Measurements on CaMoO4 (I41/a) find a thermal conductivity of 0.04 W/(cm K) (scheelite, single crystal).
Q: What does Boltzmann equation in r2SCAN give for scheelite-type calcium molybdate in I41/a, no. 88?
A: The proportion of κL due to wave-like phonon tunnelling at room temperature (Boltzmann equation, r2SCAN) is 10.92 %, the maximum-to-minimum directional phonon thermal conductivity ratio at room temperature from the r²SCAN functional is 1.09, the κ_lat along the lowest-conductivity axis (T = 300 K, r²SCAN) is 3.29 W/m·K, the r2SCAN average phonon linewidth-to-frequency ratio at room temperature is 2.4 % and the mean κ_lat at room temperature obtained by solving the phonon Boltzmann equation with r2SCAN force constants is 3.48 W/m·K.

In the lab, MgO (Fm-3m) shows a thermal conductivity of 37.7 W/(m K) (cubic, 311 K).
Task: estimate the Boltzmann equation in r2SCAN result for MgO in Fm-3m.
Answer: proportion of κL due to wave-like phonon tunnelling at room temperature (Boltzmann equation, r2SCAN) 0.40 %, max/min LTC anisotropy at room temperature (DFT-r2SCAN + BTE) 1.00, lattice thermal conductivity along the least conductive direction at room temperature (BTE, r2SCAN) 58.16 W/m·K, mean fractional phonon linewidth at room temperature from r²SCAN Boltzmann transport calculations 0.72 % and isotropic average of the lattice thermal conductivity at room temperature at the r2SCAN level 58.2 W/m·K

Task: estimate the Boltzmann equation in r2SCAN+rVV10 result for BiRuTe in P21/c, no. 14.
Answer: proportion of κL due to wave-like phonon tunnelling at room temperature (Boltzmann equation, r2SCAN) 0.53 %, max/min LTC anisotropy at room temperature (DFT-r2SCAN + BTE) 1.12, lattice thermal conductivity along the least conductive direction at room temperature (BTE, r2SCAN) 11.19 W/m·K, mean fractional phonon linewidth at room temperature from r²SCAN Boltzmann transport calculations 0.39 % and mean κ_lat at room temperature obtained by solving the phonon Boltzmann equation with r2SCAN force constants 11.94 W/m·K

Task: estimate the Boltzmann equation in r2SCAN result for GdV2O4 in I41/amd.
Answer: proportion of κL due to wave-like phonon tunnelling at room temperature (Boltzmann equation, r2SCAN) 5.36 % and r2SCAN average phonon linewidth-to-frequency ratio at room temperature 1.4 %

Task: estimate the Boltzmann equation in r2SCAN result for HgZnS2 in P3m1, no. 156.
Answer: proportion of κL due to wave-like phonon tunnelling at room temperature (Boltzmann equation, r2SCAN) 5.00 %, max/min LTC anisotropy at room temperature (DFT-r2SCAN + BTE) 1.60, lattice thermal conductivity along the least conductive direction at room temperature (BTE, r2SCAN) 1.44 W/m·K, mean fractional phonon linewidth at room temperature from r²SCAN Boltzmann transport calculations 4.00 %, mean κ_lat at room temperature obtained by solving the phonon Boltzmann equation with r2SCAN force constants 2.01 W/m·K and r²SCAN κl,avg at room temperature and grain size d = 20 nm 1.1 W/m·K

Q: What does Boltzmann equation in r2SCAN give for ZrSnO4 in Cmmm, no. 65?
A: The proportion of κL due to wave-like phonon tunnelling at room temperature (Boltzmann equation, r2SCAN) is 1.23 %, the max/min LTC anisotropy at room temperature (DFT-r2SCAN + BTE) is 1.62, the lattice thermal conductivity along the least conductive direction at room temperature (BTE, r2SCAN) is 24.24 W/m·K, the mean fractional phonon linewidth at room temperature from r²SCAN Boltzmann transport calculations is 1.27 % and the mean κ_lat at room temperature obtained by solving the phonon Boltzmann equation with r2SCAN force constants is 29.76 W/m·K.

Task: estimate the Boltzmann equation in r2SCAN+rVV10 result for rock-salt magnesium sulphide in Fm-3m, no. 225.
Answer: proportion of κL due to wave-like phonon tunnelling at room temperature (Boltzmann equation, r2SCAN) 0.98 %, max/min LTC anisotropy at room temperature (DFT-r2SCAN + BTE) 1.00, lattice thermal conductivity along the least conductive direction at room temperature (BTE, r2SCAN) 19.05 W/m·K, mean fractional phonon linewidth at room temperature from r²SCAN Boltzmann transport calculations 1.21 % and average lattice thermal conductivity at room temperature (r2SCAN+rVV10) 19.05 W/m·K

Task: estimate the Boltzmann equation in r2SCAN result for Zn4Se3S in R3m, no. 160.
Answer: proportion of κL due to wave-like phonon tunnelling at room temperature (Boltzmann equation, r2SCAN) 2.00 %, max/min LTC anisotropy at room temperature (DFT-r2SCAN + BTE) 1.12, lattice thermal conductivity along the least conductive direction at room temperature (BTE, r2SCAN) 14.35 W/m·K, r2SCAN average phonon linewidth-to-frequency ratio at room temperature 1.4 % and mean κ_lat at room temperature obtained by solving the phonon Boltzmann equation with r2SCAN force constants 15.46 W/m·K

Q: What does Boltzmann equation in r2SCAN+rVV10 give for InGeTe in R-3m, no. 166?
A: The proportion of κL due to wave-like phonon tunnelling at room temperature (Boltzmann equation, r2SCAN) is 0.30 % and the mean fractional phonon linewidth at room temperature from r²SCAN Boltzmann transport calculations is 0.56 %.

Task: estimate the Boltzmann equation in r2SCAN result for MgAl2SnN4 in I-42m, no. 121.
Answer: proportion of κL due to wave-like phonon tunnelling at room temperature (Boltzmann equation, r2SCAN) 0.17 %, max/min LTC anisotropy at room temperature (DFT-r2SCAN + BTE) 1.09, lattice thermal conductivity along the least conductive direction at room temperature (BTE, r2SCAN) 72.67 W/m·K, mean fractional phonon linewidth at room temperature from r²SCAN Boltzmann transport calculations 0.26 % and isotropic average of the lattice thermal conductivity at room temperature at the r2SCAN level 74.8 W/m·K

Q: What does Boltzmann equation in r2SCAN give for La(CN2)F in Cmcm, no. 63?
A: The proportion of κL due to wave-like phonon tunnelling at room temperature (Boltzmann equation, r2SCAN) is 10.52 %, the max/min LTC anisotropy at room temperature (DFT-r2SCAN + BTE) is 1.19, the lattice thermal conductivity along the least conductive direction at room temperature (BTE, r2SCAN) is 2.75 W/m·K, the mean fractional phonon linewidth at room temperature from r²SCAN Boltzmann transport calculations is 3.29 % and the mean κ_lat at room temperature obtained by solving the phonon Boltzmann equation with r2SCAN force constants is 3.00 W/m·K.

Q: What does Boltzmann equation in r2SCAN give for TlYTe4 in P4/nbm?
A: The proportion of κL due to wave-like phonon tunnelling at room temperature (Boltzmann equation, r2SCAN) is 14.51 %, the max/min LTC anisotropy at room temperature (DFT-r2SCAN + BTE) is 3.10, the lattice thermal conductivity along the least conductive direction at room temperature (BTE, r2SCAN) is 0.25 W/m·K, the mean fractional phonon linewidth at room temperature from r²SCAN Boltzmann transport calculations is 4.17 % and the isotropic average of the lattice thermal conductivity at room temperature at the r2SCAN level is 0.60 W/m·K.

Task: estimate the Boltzmann equation in r2SCAN result for Mg2InPN4 in Pmn21, no. 31.
Answer: proportion of κL due to wave-like phonon tunnelling at room temperature (Boltzmann equation, r2SCAN) 0.59 %, max/min LTC anisotropy at room temperature (DFT-r2SCAN + BTE) 1.32, lattice thermal conductivity along the least conductive direction at room temperature (BTE, r2SCAN) 25.26 W/m·K, mean fractional phonon linewidth at room temperature from r²SCAN Boltzmann transport calculations 0.57 % and isotropic average of the lattice thermal conductivity at room temperature at the r2SCAN level 30.2 W/m·K

Task: estimate the Boltzmann equation in r2SCAN result for gamma-magnesium orthogermanate.
Answer: proportion of κL due to wave-like phonon tunnelling at room temperature (Boltzmann equation, r2SCAN) 2.00 %, max/min LTC anisotropy at room temperature (DFT-r2SCAN + BTE) 1.00, lattice thermal conductivity along the least conductive direction at room temperature (BTE, r2SCAN) 34.25 W/m·K, mean fractional phonon linewidth at room temperature from r²SCAN Boltzmann transport calculations 0.80 % and mean κ_lat at room temperature obtained by solving the phonon Boltzmann equation with r2SCAN force constants 34.25 W/m·K

Task: estimate the Boltzmann equation in r2SCAN result for ZnAlAsSe in R3m, no. 160.
Answer: proportion of κL due to wave-like phonon tunnelling at room temperature (Boltzmann equation, r2SCAN) 0.30 %, max/min LTC anisotropy at room temperature (DFT-r2SCAN + BTE) 1.18, lattice thermal conductivity along the least conductive direction at room temperature (BTE, r2SCAN) 16.26 W/m·K, mean fractional phonon linewidth at room temperature from r²SCAN Boltzmann transport calculations 0.68 % and isotropic average of the lattice thermal conductivity at room temperature at the r2SCAN level 18.3 W/m·K

Q: What does Boltzmann equation in r2SCAN give for InAlN2 in P3m1, no. 156?
A: The proportion of κL due to wave-like phonon tunnelling at room temperature (Boltzmann equation, r2SCAN) is 0.00 %, the max/min LTC anisotropy at room temperature (DFT-r2SCAN + BTE) is 1.45, the lattice thermal conductivity along the least conductive direction at room temperature (BTE, r2SCAN) is 68.02 W/m·K, the mean fractional phonon linewidth at room temperature from r²SCAN Boltzmann transport calculations is 0.40 %, the mean κ_lat at room temperature obtained by solving the phonon Boltzmann equation with r2SCAN force constants is 88.52 W/m·K and the r²SCAN κl,avg at room temperature and grain size d = 20 nm is 13.5 W/m·K.